Calculated properties

ordered TaW0.2Mo0.8 (110) surface (#123), d_slab = 4.5 Å; EAM (force field); surface formation energy: 2.14 J/m²